r2SCAN+rVV10 run on polar o-Hf0.5Zr0.5O2 with 12.5% of the cations replaced by Tb and 3.12% of the O sites left vacant as compensation, zero pressure, single Hf14Zr14Tb4O62 SQS realization, lowest switching path found with all atoms free to move independently, 32 f.u. (remark: not checked against measurements) finished: energy barrier for polarization reversal = 64.4 meV per formula unit
PBEsol ΔSCF on r2SCAN+rVV10 geometries run on bare monoclinic HfO2(001), Si atom (in Cl4Si2; bonded to 2 Cl and Si, and to O of the surface; one of 2 alike) of reacted Si2Cl6 (split into Cl4Si2 (on O) and 2 × Cl (on Hf)), coverage 0.95 per nm² (remark: its lab check passed, but had no case like this; the surface is metastable, as it has a lower form; other products may be lower) finished: BE(Si 2p3/2) relative to E_vac of the surface prior to adsorption (single-line experimental calibration) = 107.05 eV
PBEsol on HSE06 geometries run on 4H-SiC in P6_3mc, complex of interstitial fluorine and a substitutional vanadium impurity at the silicon site, 4H polytype, charge -1, spin 1/2, on the hexagonal site of Si, about Cs symmetry, nucleus: F with 2 Si at 1.87 to 1.88 Å and 1 V at 1.89 Å, part of the defect, 1.89 Å from the atom with the most spin (remark: a mean over unlike nuclei or directions; in a test radical the isotropic part was over 25% off the all-electron value) finished: isotropic ¹⁹F hyperfine coupling constant = -2.02 MHz, anisotropic ¹⁹F hyperfine constant b (A∥ = a + 2b) = 7.93 MHz
r²SCAN run on O vacancy defect near the interface of an amorphous SiO2 film with a β-Ga2O3(-201) substrate, 0.9 Å into the β-Ga2O3 from interface 2, total charge +1, reaction: H in the O vacancy → the vacancy + H on a nearby anion (remark: one path at one site in one model; not checked against measurements) finished: forward reaction barrier = 1.51 eV
harmonic transition-state theory on rev-vdW-DF2 run on splitting of Co(CO)3* into Co(CO)2* + CO* on the mixed aluminum/cobalt-terminated CoAl(110) surface (remark: this method missed its lab check on barriers; a ligand is bound by another atom than usual; an earlier saddle may be higher) finished: log10 of the backward rate constant in site⁻¹ s⁻¹ at 300 °C and unit coverages = 4.3
HSE06 run on single Si vacancy in the near-interface region of HfSiO4 on (001)-oriented Si, interface 1 (upper (001) face of Si, against HfSiO4), 8.6 Å into the Si, site coordinated by 4 Si, E_F at VBM of Si, Si reference (remark: one site in one model; not checked against measurements) finished: formation energy, charge state +1 = 3.98 eV, formation energy, charge state 0 = 4.10 eV, formation energy, charge state -2 = 5.76 eV
r2SCAN+rVV10 run on a 6-atom Sb cluster on bare GaAs(110), unreacted with the surface (remark: this method missed its lab check) finished: E(heaped or upright) − E(flat-lying) = -0.50 eV
HSE06-D3(BJ)//r2SCAN+rVV10 with a CCSD(T) cluster correction run on α-cristobalite SiO2(101) with a single-silanol density of 4.9 nm⁻², reaction O-Si(SiCl3)Cl(OH)* + H2O → O-Si(SiCl3)(OH)2* + HCl (co-reactant's ligand exchange; following O-H* + Si2Cl6 → O-Si(SiCl3)Cl2* + HCl and then O-Si(SiCl3)Cl2* + H2O → O-Si(SiCl3)Cl(OH)* + HCl; the grafted Si is bonded to one O of the surface; SiCl3 = trichlorosilyl), 1.63 nm² supercell (remark: not checked against measurements) finished: pre-reaction adsorption energy (negative = energetically favorable) = -0.75 eV, E(separated products) − E(separated reactants) = -0.09 eV, energy of the adsorbed products relative to the separated reactants, prior to desorption = -0.37 eV, desorption energy of the gaseous byproduct = 0.27 eV
r²SCAN run on ZrSiO4 in I41/amd, vacancy of O, net spin 1 μB at charge -1 and 0 μB at charge -2, in a metastable form at charge -1 (remark: the spin is unsure; a lower electronic state was found; from an extrapolated curve; such barriers missed their lab check, and real ones can be far lower) finished: non-radiative electron-capture barrier by Marcus theory, starting from charge state -1 = 0.16 eV
ωB97M-V/SMD//B3LYP-D4 with no outer waters run on aqueous conversion of [TeO2(C2H4NO2)(OH)3]²⁻ (octahedral, singlet, ligand bound by 1 amine N) to [TeO3(C2H4NO2)(OH)]²⁻ (trigonal bipyramidal, singlet, ligand bound by 1 amine N), balanced by liquid water; ligand, in any protonation state: glycinate (remark: not checked against measurements) finished: standard free energy change ΔG° at 25 °C = 1.2 kJ mol⁻¹
RPBE//rev-vdW-DF2 run on the reaction CH3C(CH2)CH3* → CH3C(CH)CH3* + H* on Al-terminated D023-ZrAl3(110) finished: intrinsic activation energy of the surface step, from the adsorbed reactant = 1.57 eV, apparent activation energy relative to the gas-phase reactant = 1.50 eV
LDA run on rutile TiO2 with 1 Ti replaced by Pb and 2 O by F in a supercell of 16 formula units, configuration: lowest energy found, geometry: stress-free, space group: C2, axes: ideal rutile with a ≤ b, single domain, 0 K, fixed strain (remark: the same calculation in r2SCAN+rVV10 missed its lab check; the rutile cell can't hold a distortion that may lower it; the gap is narrow, which makes responses unsure; undoped rutile TiO2 comes out much too soft) finished: differential permittivity along c averaged over fields from −1 to +1 MV/cm = 171, induced dipole moment per unit volume along c in a 1 MV/cm field = 15.02 μC/cm², energy-storage density W at E = 1 MV/cm (E ∥ c) = 6.82 J/cm³